Calculations on the (010) surface of monoclinic In₃AsS₃ in No. 8 (10.1 Å film) with r2SCAN+rVV10 yield an ionization potential of 5.85 eV.